{"formula": "Al3GaGe2Sc3", "sg": "P-62m", "xc": "DFT-PBEsol", "elastic constant C33 [GPa]": 151.6, "elastic constant C44 [GPa]": 67.69, "ν_VRH": 0.239, "polycrystalline P-wave velocity [km/s]": 6.147, "transverse acoustic velocity v_T in polycrystalline form [km/s]": 3.599, "Debye temperature (elastic) [K]": 458.0}
{"formula": "BiCuO2", "sg": "P63/mmc", "xc": "DFT (LDA)", "elastic constant C33 [GPa]": 216.8, "elastic constant C44 [GPa]": 6.76, "ν_VRH": 0.425}
{"formula": "YInAl2N4", "sg": "I-4", "xc": "DFT-r2SCAN", "elastic constant C33 [GPa]": 169.7, "elastic constant C44 [GPa]": 107.8, "ν_VRH": 0.327, "polycrystalline P-wave velocity [km/s]": 7.062, "transverse acoustic velocity v_T in polycrystalline form [km/s]": 3.580, "Debye temperature (elastic) [K]": 505.1}
{"formula": "Al3BN2P2", "sg": "P-4m2", "xc": "DFT-PBEsol", "elastic constant C33 [GPa]": 209.7, "elastic constant C44 [GPa]": 121.1, "ν_VRH": 0.249, "Vickers hardness (empirical model) [GPa]": 13.77, "polycrystalline P-wave velocity [km/s]": 9.637, "transverse acoustic velocity v_T in polycrystalline form [km/s]": 5.573}